| compound | space group | system | functional | remark | E_form [eV] |
|---|---|---|---|---|---|
| SnGe4S2Te3 | No. 8 | neutral sulfur on the germanium site (site 1 of 4), pure-element reservoirs, 30-atom supercell | MACE-MPA-0 (machine-learned potential) | - | 0.93 |
| Hf2TiSe3Te3 | No. 156 | neutral selenium monovacancy (site 3 of 3), pure-element reservoirs, 36-atom supercell | rVV10 | - | 3.85 |
| WCoGe2Si2 | No. 123 | neutral tungsten on the germanium site, pure-element reservoirs, 24-atom supercell | r2SCAN+SOC | doubtful: it includes the strain energy of another functional's geometry | 1.18 |
| Y3Sc2InN6 | No. 164 | neutral nitrogen monovacancy (next to 3 Sc and 3 Y), pure-element reservoirs, 48-atom supercell | DFT-PBEsol | - | 3.31 |
| NbW2S3Se3 | No. 156 | neutral selenium monovacancy (site 1 of 3), pure-element reservoirs, 36-atom supercell | rVV10 | - | 1.90 |
| VNi7 | No. 187 | neutral vanadium on the nickel site (site 1 of 3), 24-atom cell, Ni-rich growth conditions | MACE-MPA-0 (machine-learned potential) | - | -0.80 |
| CaLa4Te5 | No. 139 | neutral lanthanum on the calcium site, pure-element reservoirs, 50-atom supercell | MS-PBEl | doubtful: it includes the strain energy of another functional's geometry | 0.09 |
| Cd4AsSe2I | No. 121 | neutral iodine on the arsenic site, pure-element reservoirs, 32-atom supercell | DFT-r2SCAN | - | 1.60 |